{"compound": "CI4 (carbon tetraiodide)", "space_group": "Cmc21, #36", "measured": "CI4 (cubic): density 4.34 g/cm³ (293 K)", "method": "HSE06+D3", "ρ [g/cm³]": 3.965, "average distance from each atom to its closest neighbor [angstrom]": 2.149, "unit-cell parameter a [angstrom]": 11.54, "lattice parameter b [angstrom]": 11.37, "c-axis length [angstrom]": 6.631, "mean radius of the first coordination shell around the iodine site [angstrom]": 2.150}
{"compound": "C8H18N2S4", "space_group": "C2/m, #12", "method": "r2SCAN+D3(BJ)", "ρ [g/cm³]": 1.310, "average distance from each atom to its closest neighbor [angstrom]": 1.185, "unit-cell parameter a [angstrom]": 14.46, "lattice parameter b [angstrom]": 7.146, "c-axis length [angstrom]": 6.660, "lattice angle β of the conventional cell [°]": 94.78}
{"compound": "KRuO3", "space_group": "Pm-3m", "method": "r2SCAN", "ρ [g/cm³]": 5.374, "average distance from each atom to its closest neighbor [angstrom]": 2.097, "unit-cell parameter a [angstrom]": 3.874, "average distance from the K site to its 3 nearest neighbors [angstrom]": 2.739}
{"compound": "NaCl-type mercuric sulfide", "measured": "HgS (alpha, P3121): density 8.1 g/cm³ (298 K)", "method": "r2SCAN+D3(BJ)", "ρ [g/cm³]": 9.310, "average distance from each atom to its closest neighbor [angstrom]": 2.748, "unit-cell parameter a [angstrom]": 5.496, "minimum distance from Hg to any other atom [angstrom]": 2.748}